[r²SCAN] tetragonal Mg2La3 (#139): formation energy = -0.09 eV per atom